DFT results

r2SCAN+D4 predicts that the (101) surface of La4SbO4I in P2/m has a surface energy of 0.7 J/m².
r2SCAN gives monoclinic LiAgF4 (21-1) in C2/c, monoclinic a surface energy of 0.3 J/m².